PW91 predicts that AgAl [Cmmm] (remark: doubtful: it includes the strain energy of another functional's geometry) has an enthalpy of formation of 0.0 eV/atom. vdW-DF2 gives AuAlO2 [P4/mmm] (remark: doubtful: it includes the strain energy of another functional's geometry) an enthalpy of formation of -1.4 eV/atom. DFT-PBE predicts that PdNi6AuIn4 [Pmm2] has an enthalpy of formation of -0.1 eV/atom. MS2 gives scandium niobate [P-4m2] (remark: doubtful: it includes the strain energy of another functional's geometry) an enthalpy of formation of -3.0 eV/atom. PET-OMat-S (machine-learned potential) predicts that Re4S3Se2Te3 [P3m1] (remark: doubtful: it includes the strain energy of another functional's geometry) has an enthalpy of formation of 0.0 eV/atom. DFT-PBEsol gives Ba3GaPO7 [P63mc] (remark: doubtful: it includes the strain energy of another functional's geometry) an enthalpy of formation of -2.7 eV/atom. PET-OMAD-S+D3(BJ) (machine-learned potential) predicts that ScGaN2 [P3m1] has an enthalpy of formation of -1.2 eV/atom. PW91 gives MgZnAl4O8 [F-43m] an enthalpy of formation of -3.0 eV/atom. revPBE gives Zr4Nb2C3N3 [P-3m1] (P-3m1 order with 33% unlike pairs) (remark: doubtful: it includes the strain energy of another functional's geometry) an enthalpy of formation of -1.1 eV/atom. DFT-PBEsol gives VTa2NbO8 [Cmm2] an enthalpy of formation of -2.6 eV/atom. WC gives CaPbTi2O6 [Pmm2] (remark: doubtful: it includes the strain energy of another functional's geometry) an enthalpy of formation of -3.0 eV/atom. BLYP predicts that Hg4ZnTe5 [R3m] has an enthalpy of formation of -0.3 eV/atom. DFT-r2SCAN predicts that HfTiNb2Si4 [Pmmm] has an enthalpy of formation of -0.4 eV/atom. optB86b-vdW gives Ru2CuAl6 [C2/m] (remark: doubtful: it includes the strain energy of another functional's geometry) an enthalpy of formation of -0.5 eV/atom. rVV10 predicts that ordered Bi2S1.5Te1.5 [C2/m] has an enthalpy of formation of -0.3 eV/atom. SevenNet-l3i5 (machine-learned potential) gives Hg2Mg2S3Se [P3m1] an enthalpy of formation of -0.7 eV/atom. DFT (LDA) predicts that ZrSnS4 [P2/m] (remark: doubtful: it includes the strain energy of another functional's geometry) has an enthalpy of formation of -1.0 eV/atom. MACE-MPA-0 (machine-learned potential) gives TiW [P4/mmm] an enthalpy of formation of 0.2 eV/atom. PW91 gives BaNiO3-type barium zirconium selenide (remark: doubtful: it includes the strain energy of another functional's geometry) an enthalpy of formation of -1.6 eV/atom. PW91 predicts that Li2TiWO6 [R3] has an enthalpy of formation of -2.6 eV/atom. When CdAl2O4 (phase not stated) is measured, the formation enthalpy is -458.8 kcal/mol, or -2.842 eV/atom (298 K). MACE-MPA-0 (machine-learned potential) gives CdAl2O4 [Pnma] an enthalpy of formation of -2.5 eV/atom. DFT-PBEsol gives TiCo6Ge6 [P6/mmm] an enthalpy of formation of -0.4 eV/atom. DFT-PBEsol gives Sr2HfSnO6 [C2/m] (remark: doubtful: it includes the strain energy of another functional's geometry) an enthalpy of formation of -2.9 eV/atom. AM05 gives TaVCo6 [P-6m2] (remark: doubtful: it includes the strain energy of another functional's geometry) an enthalpy of formation of -0.2 eV/atom.